Compound	Case	Method	Remark	Isotropic component of the tin-119 hyperfine tensor [MHz]	Anisotropic ¹¹⁹Sn hyperfine coupling constant b (A∥ = a + 2b) [MHz]
cassiterite (O₂Sn)	aluminum–aluminum defect pair (Al_Sn–Al_Sn), charge 0, spin 1, about C1 symmetry, nucleus: Sn with 6 O at 2.02 to 2.23 Å, 3.74 Å from the atom with the most spin	DD-PBE0 on HSE06 geometries	the isotropic part lacks core polarization	49.8	2.84